Calculated properties

DFT-PBE gives L11 PtCu (R-3m) (-1% biaxial strain in the (0001) plane) (remark: doubtful) a strain energy Es of 3.286 meV/atom.
DFT-PBE predicts that hexagonal MnNiGe (P63/mmc) (+3% uniaxial strain along [1-100], other dimensions held) has a mean NN distance of 2.467 Å, a shortest Ge nearest-neighbour distance of 2.386 Å and a distance from germanium to the furthest atom in its first coordination sphere of 2.775 Å.
PW91 predicts that NiPtIr2Si4 (No. 6) ((100)-plane biaxial strain: +2.4%) has a D(E) averaged from about 0.2 eV below to about 0.2 eV above EF of 0.172 states/eV per atom.
DFT-PBE predicts that B6P (No. 166) (under an applied pressure of 4.5 GPa) has a static dielectric constant κ of 8.
DFT-PBE gives Li4NCl (No. 166) ((0001)-plane biaxial strain: -3%) an average electron effective mass of 0.49 m_e.
rSCAN gives Co7Ti4Ge3Si3 (No. 160) (remark: doubtful: it includes the strain energy of another functional's geometry) a formation energy of -0.6 eV/atom.
SevenNet-0 (machine-learned potential) gives YZrPt2 (Amm2) a formation energy of -1.1 eV/atom.
DFT-PBEsol gives Cu5Ag2Mn3 (No. 123) ((001)-plane biaxial strain: +1.6%) a volume per atom of 13 Å^3/atom.